ScAsS3 in R3c | r2SCAN+D3(BJ)-ATM (remark: doubtful: it includes the strain energy of another functional's geometry) | formation enthalpy -1.2 eV per atom
intermetallic NbAl4 in R-3m | MACE-MPA-0 (machine-learned potential) | formation enthalpy -0.1 eV per atom
lithium mercury thallium selenide (LiHg2TlSe4) in I-42m | optB88-vdW | formation enthalpy -0.4 eV per atom
intermetallic VAu3 in P4/mmm | mBEEF (remark: not the ground state; doubtful) | formation enthalpy -0.1 eV per atom
Bi6Ga7P in I-4m2 | BEEF-vdW | formation enthalpy 0.0 eV per atom
LiAg2NbSe4 in P-42m | vdW-DF3-opt1 | formation enthalpy -0.6 eV per atom
AsGa2In2Sb3 in P3m1 | r2SCAN+SOC | formation enthalpy -0.2 eV per atom
FScSe in C2/m | SevenNet-l3i5+D3(BJ) (machine-learned potential) | formation enthalpy -2.6 eV per atom
In4NP2Sb in P3m1 | MS-PBEl | formation enthalpy 0.1 eV per atom
Au4PdIn in C2/m | r2SCAN+SOC | formation enthalpy -0.2 eV per atom
Cl6CsMgSb in P312 | r2SCAN | formation enthalpy -1.7 eV per atom
intermetallic InLaCuGa2 in I-4m2 | PBEsol | formation enthalpy -0.5 eV per atom
AlGa2N2Sb in Cm | RPA@r2SCAN (remark: doubtful: it includes the strain energy of another functional's geometry) | formation enthalpy -0.4 eV per atom
LuAlB2O6 in R-3 | r2SCAN+D3(BJ)-ATM (remark: doubtful: it includes the strain energy of another functional's geometry) | formation enthalpy -3.2 eV per atom
Br6Li2NaSb in R-3 | r2SCAN+D3(BJ)-ATM | formation enthalpy -1.5 eV per atom
V2GaC in R-3m | MS-PBEl | formation enthalpy -0.5 eV per atom
Rh2Ni4AlGe5 in I4/mmm | optB88-vdW (remark: doubtful: it includes the strain energy of another functional's geometry) | formation enthalpy -0.2 eV per atom
Lu2Ir3Ga in R-3m | r2SCAN | formation enthalpy -0.9 eV per atom
Al2As4BGa in Pm | PBEsol | formation enthalpy -0.2 eV per atom
intermetallic TiCu2Co2 in I4/mmm | MACE-MPA-0 (machine-learned potential) | formation enthalpy 0.1 eV per atom
magnesium hafnium oxide (Mg2HfO4) in C2/m | r2SCAN | formation enthalpy -3.2 eV per atom
BrCsF6 in R-3m | SevenNet-0 (machine-learned potential) | formation enthalpy -1.5 eV per atom
rubidium silver bromide (Rb3AgBr2) in I4/mmm | MS0 | formation enthalpy -1.2 eV per atom
silver copper vanadium selenide (AgCu2VSe4) in P-42m | HSE06 | formation enthalpy -0.6 eV per atom